AuPd2Pt in P4/mmm, #123 / GGA-PBEsol / stiffness matrix element C13: 193.0 GPa / stiffness matrix element C33: 252.1 GPa / stiffness matrix element C44: 80.71 GPa / Poisson's ratio (Voigt–Reuss–Hill average): 0.382 / isotropic aggregate VP: 4.190 km/s / vt (polycrystal): 1.833 km/s